OFR2 gives CaF2-type platinum dialuminide a D(E) averaged from about 0.2 eV below to about 0.2 eV above EF of 0.395 states/eV per atom and an average Fermi velocity of 9.892 10⁵ m/s.
OFR2 gives SrMg2N2 (space group P-3m1) (+0.75% uniaxial strain along [1-100]) a strain energy per atom of 0.340 meV atom⁻¹ and an applied uniaxial stress (σ > 0 for tension) of 1.242 GPa.
PBEsol on HSE06 bands with spin–orbit coupling predicts that MgAl2GeN4 (space group I-42m) has a 300 K electron mobility averaged over x, y and z of 517.3 cm² V⁻¹ s⁻¹, a μe in the basal plane at 300 K of 551.7 cm² V⁻¹ s⁻¹, a c-axis component of the electron mobility tensor at 300 K of 448.6 cm² V⁻¹ s⁻¹, a p-type carrier mobility at 300 K (orientational average) of 16.42 cm² V⁻¹ s⁻¹, a mobility of holes parallel to the basal plane at T = 300 K of 16.21 cm² V⁻¹ s⁻¹ and a c-axis hole mobility at 300 K of 16.84 cm² V⁻¹ s⁻¹.
r2SCAN gives CsTlZrF6 (space group P312) (remark: doubtful: two programs disagree under PBEsol) a unit-cell parameter c of 5.589 Å.
PBEsol gives Ba2Lu2O5 (space group P4/mmm) (at 4 GPa) a volume of 16.2 Å³/atom.
PBE0 predicts that chalcopyrite cadmium germanium phosphide (space group I-42d) (+0.5% biaxial strain in the (001) plane) (remark: without LO-TO splitting) has a maximum zone-center phonon frequency (no LO-TO splitting) of 394 cm^-1.
PBEsol on HSE06 bands with spin–orbit coupling predicts that GaAl2N3 (space group P-3m1) has a mobility of holes parallel to the basal plane at T = 300 K of 33.30 cm² V⁻¹ s⁻¹, a c-axis hole mobility at 300 K of 30.96 cm² V⁻¹ s⁻¹, a hole mobility along the stress direction at 300 K of 33.30 cm² V⁻¹ s⁻¹ and a μp (⊥ stress, avg., 300 K) of 32.13 cm² V⁻¹ s⁻¹.
r²SCAN+D3(BJ)-ATM+SOC gives Ti3Nb (space group Cmcm) a theoretical bandgap of 0.00 eV. In the lab, Ti3Nb (phase not stated) shows a band gap of 0 eV (a metal, no gap).